Simulation summary

At the r²SCAN+D3(BJ) level, Ru replacing Ir (Ru_Ir) in Ir3Ba2O9 in I23 (1/6 substitution) shows a substitution energy of -0.70 eV.

At the r²SCAN+SOC level, a neutral Pt-site vacancy (V_Pt) in Pt4Ru in I4/m (Pt-rich case, periodic cell with 30 atoms) (remark: doubtful: it includes the strain energy of another functional's geometry) shows a formation energy of 1.03 eV.

According to DFT-HSE06, the Co3Rh (0001) surface in P63/mmc (thickness t = 4.1 Å) (remark: doubtful: it includes the strain energy of another functional's geometry) has a surface energy of 1.39 J/m².

According to r²SCAN+rVV10, W2ZrTe6 in P-31m has a volume of 27.4 Å³ per atom.

According to mBEEF, the AuAsTe (010) surface in Cm (thickness t = 8.0 Å) has a calculated band gap of 0.00 eV.

According to PET-OMat-S (machine-learned potential), Ir4CoAl5 in P4/mmm (remark: without LO-TO splitting) has a highest zone-center phonon of 430 cm⁻¹.

According to MACE-MPA-0 (machine-learned potential), AlGaIn2N2P2 in P1 has a formation energy of -0.24 eV per atom.

According to DFT-r2SCAN, Ba4SnTe3S12 in Pm has an onset of strong absorption (10 per μm) of 2.198 eV, a reflectance at 589 nm of 31.13 %, a refractive index at 589 nm of 3.495, an extinction coefficient at 589 nm of 0.307, a refractive index at 193 nm of 1.961 and an extinction coefficient at 193 nm of 1.714.

According to PBEsol+D3, the BaB6 (110) surface in Pm-3m (thickness t = 9.0 Å) has a work function of 4.59 eV. In the lab, BaB6 (Pm-3m) shows a work function of 3.45 eV (thermionic emission).

According to DFT-PBEsol, the NaO3 (110) surface in Imm2 (thickness t = 13.4 Å) has a work function of 4.36 eV.

At the DFT-r2SCAN level, HgSnS2 in P-3m1 shows a volume of 26.7 Å³ per atom.

At the DFT-HSE06 level, Zn2Ca2Sr in P4/mbm shows a density of states within about 0.4 eV of the Fermi level of 0.618 states/eV per atom.

At the DFT-PBEsol level, the Ni5Co (110) surface in P4/mmm (thickness t = 3.5 Å) shows a density of states within about 0.2 eV of the Fermi level of 1.609 states/eV per atom, a spin polarisation near the Fermi level of -80.58 % and a largest spin moment on one atom of 1.889 μB.

At the DFT-PBEsol level, the PaCl4 (001) surface in I41/amd (thickness t = 11.2 Å) (remark: doubtful) shows a calculated band gap of 0.00 eV.

At the DFT-PBEsol level, I replacing Te (I_Te) in NbCu3S2Te2 in Cmm2 (1/8 substitution) (remark: doubtful) shows a net spin moment of the cell of 0.152 μB and a largest spin moment on one atom of 0.050 μB.

At the r²SCAN+rVV10 level, a sheet of SnZnSeTe in P63mc (1 layer) (remark: doubtful) shows an ionization energy of 6.32 eV.